rSCAN predicts that orthorhombic TiPtSi4 (Amm2) has an average DOS within approximately ±0.2 eV of the Fermi level of 0.470 states/eV per atom.
PBE predicts that FePd2PtNi4 (P4mm) has an average DOS within approximately ±0.2 eV of the Fermi level of 1.235 states/eV per atom, a near-EF spin polarization of -60.51 % and a max. atomic spin moment ms of 3.014 Bohr magnetons.
PBE gives CsCl-type CoSi (Pm-3m) an average DOS within approximately ±0.2 eV of the Fermi level of 0.830 states/eV per atom, an average Fermi velocity of 2.490 10⁵ m/s, a near-EF spin polarization of -57.83 % and a max. atomic spin moment ms of 0.603 Bohr magnetons.
PBEsol predicts that tetragonal Ba2PbSnO6 (P4/mmm) (+0.75% axial strain in the [100] direction) (remark: doubtful) has an average DOS within approximately ±0.2 eV of the Fermi level of 0.051 states/eV per atom.